Calculated properties

| crystal | space group | system | theory | E_form [eV] |
|---|---|---|---|---|
| Sr2PdCu4Sb3 | P-4m2 | neutral Pd-on-Cu antisite (site 2 of 3), 30-atom cell, from the pure elements | PET-OMat-S (machine-learned potential) | -0.71 |